First-principles data

formula; system; theory; remark; result
magnesium- and hafnium-codoped wurtzite AlN, with 16.7% and 16.7% of cation sites occupied, respectively; biaxially strained (0%) (0001) film, single Al32Mg8Hf8N48 SQS, coherent polarization reversal through the layered hexagonal phase; LDA; not checked against measurements; "ferroelectric switching energy barrier 221.1 meV per formula unit; energy offset of the reversed-polarization state from the starting state, without dopant migration -6.7 meV per formula unit; c-axis spontaneous polarization, half the polarization change on switching 116.4 μC/cm²"
lithium- and tantalum-codoped wurtzite GaN, with 8.33% and 8.33% of cation sites occupied, respectively; zero stress, one Ga40Li4Ta4N48 SQS supercell, coherent switching path through the planar layered-hexagonal structure; r²SCAN; not checked against measurements; "ferroelectric switching energy barrier 278.3 meV per formula unit; energy offset of the reversed-polarization state from the starting state, without dopant migration -5.9 meV per formula unit; c-axis spontaneous polarization, half the polarization change on switching 122.0 μC/cm²"
Cd-doped wurtzite ZnS with Cd on 33.3% of cation sites; zero stress, one Zn32Cd16S48 SQS supercell, coherent switching path through the planar layered-hexagonal structure; r²SCAN; not checked against measurements; "ferroelectric switching energy barrier 291.9 meV per formula unit; energy offset of the reversed-polarization state from the starting state, without dopant migration 0.1 meV per formula unit; c-axis spontaneous polarization, half the polarization change on switching 59.6 μC/cm²"
HfO2 (polar orthorhombic, No. 29) doped with Sr and Ta on 6.25% and 12.5% of the cation sites respectively; unstressed, one Hf26Ta4Sr2O64 SQS, +P to −P along the lowest unconstrained path located, 32 f.u. switched; r²SCAN; "not checked against measurements; the saddle is unconfirmed"; ferroelectric switching energy barrier 16.8 meV per formula unit
lanthanum-doped HfO2 in the polar Pca2_1 phase, La on 6.25% of cation sites with compensating V_O on 1.56% of O sites; (001) epitaxial film, biaxial strain of 0%, alloy modelled by one Hf30La2O63 SQS, spatially uniform switching by oxygen transit through the metal planes, via Pbcm; r²SCAN; not checked against measurements; "ferroelectric switching energy barrier 166.9 meV per formula unit; energy offset of the reversed-polarization state from the starting state, without dopant migration 6.1 meV per formula unit; c-axis spontaneous polarization, half the polarization change on switching 67.9 μC/cm²"
magnesium- and tin-codoped wurtzite AlN, with 8.33% and 8.33% of cation sites occupied, respectively; unstressed, one Al40Mg4Sn4N48 SQS, +P to −P along the lowest unconstrained path located, 48 f.u. switched; LDA; not checked against measurements; ferroelectric switching energy barrier 87.3 meV per formula unit
o-ZrO2 (Pca2₁, polar); (101) film under +1% biaxial strain, lowest of the unconstrained polarization-reversal paths found, 32 f.u. reversed; LDA; "not checked against measurements; its saddle is one of uniform reversal"; ferroelectric switching energy barrier 34.2 meV per formula unit
Hf0.5Zr0.5O2 (polar orthorhombic, No. 29) doped with Mg and Ta on 6.25% and 12.5% of the cation sites respectively; unstressed, one Hf13Zr13Ta4Mg2O64 SQS, +P to −P along the lowest unconstrained path located, 32 f.u. switched; r2SCAN+rVV10; not checked against measurements; ferroelectric switching energy barrier 46.0 meV per formula unit
lutetium-doped HfO2 in the polar Pca2_1 phase, Lu on 6.25% of cation sites with compensating V_O on 1.56% of O sites; (111)-oriented film at 0% epitaxial strain, biaxial, one Hf30Lu2O63 special quasirandom structure, uniform switching in which polar layers become spacers and vice versa; LDA; not checked against measurements; "ferroelectric switching energy barrier 61.0 meV per formula unit; energy offset of the reversed-polarization state from the starting state, without dopant migration 15.1 meV per formula unit; c-axis spontaneous polarization, half the polarization change on switching 52.2 μC/cm²"
magnesium-doped Hf0.75Zr0.25O2 in the polar Pca2_1 phase, Mg on 3.12% of cation sites with compensating V_O on 1.56% of O sites; zero stress, one Hf23Zr8MgO63 SQS supercell, coherent switching, oxygen moving across the cation planes, Pbcm pathway; r²SCAN; not checked against measurements; "ferroelectric switching energy barrier 160.9 meV per formula unit; energy offset of the reversed-polarization state from the starting state, without dopant migration -2.3 meV per formula unit; c-axis spontaneous polarization, half the polarization change on switching 67.6 μC/cm²"
polar orthorhombic (Pca21) ZrO2 with Zn on 3.12% of the cation sites and compensating vacancies on 1.56% of the O sites; (001) film at +2% biaxial strain, one quasi-random Zr31ZnO63 cell, lowest unconstrained path found for polarization reversal in 32 formula units; r²SCAN; "not checked against measurements; the path passes a structure below both polar states"; ferroelectric switching energy barrier 9.1 meV per formula unit
beryllium-doped Hf0.5Zr0.5O2 in the polar Pca2_1 phase, Be on 3.12% of cation sites with compensating V_O on 1.56% of O sites; (111)-oriented film at 0% epitaxial strain, biaxial, one Zr16Hf15BeO63 special quasirandom structure, uniform switching in which polar layers become spacers and vice versa; r²SCAN; not checked against measurements; "ferroelectric switching energy barrier 51.2 meV per formula unit; energy offset of the reversed-polarization state from the starting state, without dopant migration 4.7 meV per formula unit; c-axis spontaneous polarization, half the polarization change on switching 45.5 μC/cm²"
zinc- and silicon-codoped wurtzite AlN, with 16.7% and 16.7% of cation sites occupied, respectively; biaxially strained (+1%) (0001) film, single Al32Zn8Si8N48 SQS, coherent polarization reversal through the layered hexagonal phase; r²SCAN; not checked against measurements; "ferroelectric switching energy barrier 449.5 meV per formula unit; energy offset of the reversed-polarization state from the starting state, without dopant migration 0.0 meV per formula unit; c-axis spontaneous polarization, half the polarization change on switching 133.5 μC/cm²"
O-deficient orthorhombic Pca2_1 HfO2 with uncompensated vacancies on 3.12% of the O sites; (001) film, biaxial strain of -2%, Hf32O62 cell, homogeneous reversal via Pbcm in which oxygen passes through the cation planes; LDA; not checked against measurements; "ferroelectric switching energy barrier 129.1 meV per formula unit; energy offset of the reversed-polarization state from the starting state, without dopant migration 0.0 meV per formula unit; c-axis spontaneous polarization, half the polarization change on switching 66.2 μC/cm²"
wurtzite BeO with Mg on 8.33% of the cation sites; stress-free, one quasi-random Be44Mg4O48 cell, lowest unconstrained path found for polarization reversal in 48 formula units; r²SCAN; not checked against measurements; ferroelectric switching energy barrier 43.2 meV per formula unit
wurtzite Zn0.67Mg0.33O with S on 8.33% of the anion sites; stress-free, one quasi-random Zn32Mg16O44S4 cell, lowest unconstrained path found for polarization reversal in 48 formula units; r2SCAN+rVV10; not checked against measurements; ferroelectric switching energy barrier 58.7 meV per formula unit
o-Hf0.5Zr0.5O2 (Pca2₁, polar); (101) epitaxial film, biaxial strain of +1%, alloy modelled by one Hf16Zr16O64 SQS, spatially uniform switching by oxygen transit through the metal planes, via Pbcm; r2SCAN+rVV10; not checked against measurements; "ferroelectric switching energy barrier 167.5 meV per formula unit; c-axis spontaneous polarization, half the polarization change on switching 68.6 μC/cm²; out-of-plane spontaneous polarization 48.9 μC/cm²"
neodymium-doped HfO2 in the polar Pca2_1 phase, Nd on 6.25% of cation sites with compensating V_O on 1.56% of O sites; (111)-oriented film at -2% epitaxial strain, biaxial, one Hf30Nd2O63 special quasirandom structure, uniform switching in which polar layers become spacers and vice versa; HSE06 on r2SCAN+rVV10 geometries; not checked against measurements; ferroelectric switching energy barrier 56.5 meV per formula unit
lithium- and scandium-codoped wurtzite ZnO, with 4.17% and 4.17% of cation sites occupied, respectively; zero stress, one Zn44Li2Sc2O48 SQS supercell, coherent switching path through the planar layered-hexagonal structure; r2SCAN+rVV10; not checked against measurements; "ferroelectric switching energy barrier 80.0 meV per formula unit; energy offset of the reversed-polarization state from the starting state, without dopant migration -0.3 meV per formula unit; c-axis spontaneous polarization, half the polarization change on switching 83.8 μC/cm²"
polar orthorhombic (Pca21) Hf0.5Zr0.5O2 with Er on 6.25% of the cation sites and compensating vacancies on 1.56% of the O sites; (001) film at +2% biaxial strain, one quasi-random Hf15Zr15Er2O63 cell, lowest unconstrained path found for polarization reversal in 32 formula units; HSE06 on r2SCAN+rVV10 geometries; "not checked against measurements; the path passes a structure below both polar states; may be too low; its saddle is one of uniform reversal"; ferroelectric switching energy barrier 5.5 meV per formula unit
O-deficient orthorhombic Pca2_1 ZrO2 with uncompensated vacancies on 3.12% of the O sites; (111) film, biaxial strain of -2%, Zr32O62 cell, homogeneous reversal via Pbcm in which oxygen passes through the cation planes; LDA; not checked against measurements; "ferroelectric switching energy barrier 87.1 meV per formula unit; energy offset of the reversed-polarization state from the starting state, without dopant migration -0.4 meV per formula unit; c-axis spontaneous polarization, half the polarization change on switching 60.9 μC/cm²"
HfO2 (polar orthorhombic, No. 29) doped with Y and P on 6.25% and 6.25% of the cation sites respectively; zero stress, single Hf28Y2P2O64 SQS, homogeneous polarization switching via the tetragonal phase; r2SCAN+rVV10; "not checked against measurements; the path passes a structure below both polar states; the tetragonal structure is distorted"; ferroelectric switching energy barrier 37.9 meV per formula unit
polar orthorhombic (Pca21) ZrO2 with Si on 3.12% of the cation sites and Ti on 3.12% of the cation sites; stress-free, one quasi-random Zr30SiTiO64 cell, uniform polarization reversal through the tetragonal structure; r²SCAN; "not checked against measurements; the polar phase is strongly distorted"; "ferroelectric switching energy barrier 19.9 meV per formula unit; energy offset of the reversed-polarization state from the starting state, without dopant migration 12.7 meV per formula unit; c-axis spontaneous polarization, half the polarization change on switching 37.6 μC/cm²"
lithium- and aluminum-codoped wurtzite ZnO, with 16.7% and 16.7% of cation sites occupied, respectively; zero stress, one Zn32Li8Al8O48 SQS supercell, coherent switching path through the planar layered-hexagonal structure; LDA; not checked against measurements; "ferroelectric switching energy barrier 69.5 meV per formula unit; energy offset of the reversed-polarization state from the starting state, without dopant migration 3.5 meV per formula unit; c-axis spontaneous polarization, half the polarization change on switching 89.4 μC/cm²"
Y-doped wurtzite AlN with Y on 8.33% of cation sites; biaxially strained (-2%) (0001) film, single Al44Y4N48 SQS, coherent polarization reversal through the layered hexagonal phase; PBEsol; not checked against measurements; "ferroelectric switching energy barrier 524.8 meV per formula unit; energy offset of the reversed-polarization state from the starting state, without dopant migration 0.6 meV per formula unit"
erbium-doped ZrO2 in the polar Pca2_1 phase, Er on 6.25% of cation sites with compensating V_O on 1.56% of O sites; (111) epitaxial film, biaxial strain of +2%, alloy modelled by one Zr30Er2O63 SQS, spatially uniform switching by oxygen transit through the metal planes, via Pbcm; r²SCAN; not checked against measurements; "ferroelectric switching energy barrier 159.6 meV per formula unit; energy offset of the reversed-polarization state from the starting state, without dopant migration -2.6 meV per formula unit; c-axis spontaneous polarization, half the polarization change on switching 72.2 μC/cm²"
ZrO2 (polar orthorhombic, No. 29) doped with Sc and W on 12.5% and 6.25% of the cation sites respectively; unstressed, one Zr26Sc4W2O64 SQS, +P to −P along the lowest unconstrained path located, 32 f.u. switched; LDA; not checked against measurements; ferroelectric switching energy barrier 18.2 meV per formula unit
polar orthorhombic (space group No. 29) HfO2 with La on 6.25% of cation sites, compensating V_O on 1.56% and uncompensated V_O on 3.12% of O sites; zero stress, single Hf30La2O61 SQS, homogeneous polarization switching via the tetragonal phase; PBEsol; "not checked against measurements; an electronic state is unsure; the tetragonal structure is distorted"; "ferroelectric switching energy barrier 85.3 meV per formula unit; energy offset of the reversed-polarization state from the starting state, without dopant migration 56.5 meV per formula unit"
gadolinium-doped HfO2 in the polar Pca2_1 phase, Gd on 12.5% of cation sites with compensating V_O on 3.12% of O sites; (001)-oriented film at 0% epitaxial strain, biaxial, one Hf28Gd4O62 special quasirandom structure, uniform switching in which polar layers become spacers and vice versa; r2SCAN+rVV10; not checked against measurements; "ferroelectric switching energy barrier 51.7 meV per formula unit; energy offset of the reversed-polarization state from the starting state, without dopant migration 46.2 meV per formula unit; c-axis spontaneous polarization, half the polarization change on switching 42.9 μC/cm²"
HfO2 (polar orthorhombic, No. 29) doped with Ba and W on 3.12% and 3.12% of the cation sites respectively; zero stress, single Hf30BaWO64 SQS, homogeneous polarization switching via the tetragonal phase; r²SCAN; "not checked against measurements; the tetragonal structure is distorted"; "ferroelectric switching energy barrier 61.0 meV per formula unit; energy offset of the reversed-polarization state from the starting state, without dopant migration -11.3 meV per formula unit; c-axis spontaneous polarization, half the polarization change on switching 49.7 μC/cm²"
polar orthorhombic (Pca21) Hf0.75Zr0.25O2 with La on 12.5% of the cation sites and compensating vacancies on 3.12% of the O sites; stress-free, one quasi-random Hf21Zr7La4O62 cell, lowest unconstrained path found for polarization reversal in 32 formula units; HSE06 on r2SCAN+rVV10 geometries; not checked against measurements; ferroelectric switching energy barrier 88.1 meV per formula unit
wurtzite AlN with In on 16.7% of the cation sites and La on 16.7% of the cation sites; stress-free, one quasi-random Al32In8La8N48 cell, uniform polarization reversal through the layered hexagonal structure; HSE06 on r2SCAN+rVV10 geometries; not checked against measurements; ferroelectric switching energy barrier 324.1 meV per formula unit